First-principles data

## trigonal ZrV₃Mo₂N₆ in P3m1, neutral interstitial C atom, 48-atom cell, from the pure elements
HSE06 results
remark: doubtful: it includes the strain energy of another functional's geometry
formation energy: 3.92 eV

## orthorhombic Ta₂O₅ in Cmmm
MGGAC results
calculated widest gap near the Fermi level: 2.841 eV
calculated gap between filled and empty levels: 2.841 eV
lab value: Ta2O5 (phase not stated): band gap = 4.0 eV